PBEsol on HSE06 geometries predicts that an O-site vacancy next to a F-on-O substitution (VO–FO) in θ-aluminum(III) oxide (space group C2/m, No. 12) (charge 0, spin 1/2, on the O site with 3 Al at a mean 1.83 Å and the O site with 3 Al at a mean 1.79 Å, about C1 symmetry, nucleus: Al with 3 O at 1.78 to 1.84 Å and 1 Al at 2.46 Å, 2.46 Å from the atom with the most spin) (remark: the isotropic part lacks core polarization) has an isotropic ²⁷Al hyperfine coupling a of 278 MHz and an axial ²⁷Al hyperfine coupling b (A∥ = a + 2b) of 17.3 MHz.

DD-PBE0 on HSE06 geometries gives Hf on Al's site next to Mg on Al's site in wurtzite AlN (space group P63mc) (charge +1, spin 1/2, about Cs symmetry, nucleus: Al with 4 N at 1.87 to 1.91 Å, 1.91 Å from the atom with the most spin, mean of 2 alike) (remark: the isotropic part lacks core polarization) an isotropic ²⁷Al hyperfine coupling a of -26.0 MHz and an axial ²⁷Al hyperfine coupling b (A∥ = a + 2b) of 1.04 MHz.